[r2SCAN on r2SCAN+rVV10 geometries] hydrogenated amorphous silicon carbonitride (SiCN:H) with 39% H (modelled as Si36N22C28H54), reaction Si-CH3 + H2O → Si-OH + CH4 of one molecule with one Si-CH3 bond, at one 1.87 Å bond picked for a low transition state, with the attacked Si bonded to 2 N and 2 C, and the leaving C to 3 H and 1 Si at angles of 109°, 110° and 114° to the bond (remark: not checked against measurements; the glass is a bond-switching model): E(pre-reaction complex) − E(empty glass) − E(free molecule) = -0.40 eV
[rev-vdW-DF2 on r2SCAN+rVV10 geometries] organosilicate glass (SiCOH) with CH3/Si = 2/3 (Si27C18O45H54 model), reaction Si-CH3 + NH3 → Si-NH2 + CH4 of one molecule with one Si-CH3 bond, scission of one 1.83 Å bond chosen for its low-energy product, with 3 O and 1 C around the attacked silicon and 3 H and 1 Si around the leaving carbon, whose other bonds lie 110°, 111° and 113° from it (remark: not checked against measurements; the glass is a bond-switching model): E(pre-reaction complex) − E(empty glass) − E(free molecule) = -0.20 eV
[PBE0-D3(BJ) on r2SCAN+rVV10 geometries] densified vitreous SiO2, reaction Si-O + HF → Si-F + H-O of one molecule with one Si-O bond, single typical site: bond length 1.62 Å, Si under attack with 4 O neighbors, departing O with 2 Si neighbors and a bond angle of 139° (remark: not checked against measurements; the glass is a bond-switching model): E(pre-reaction complex) − E(empty glass) − E(free molecule) = 0.09 eV
[rev-vdW-DF2 on r2SCAN+rVV10 geometries] hydrogenated amorphous silicon carbide (SiC:H) with 42% H (modelled as Si40C44H60), reaction Si-CH3 + NH3 → Si-NH2 + CH4 of one molecule with one Si-CH3 bond, at one 1.87 Å bond picked for a low transition state, with the attacked Si bonded to 1 H and 3 C, and the leaving C to 3 H and 1 Si at angles of 107°, 112° and 114° to the bond (remark: not checked against measurements; the glass is a bond-switching model): E(pre-reaction complex) − E(empty glass) − E(free molecule) = 0.01 eV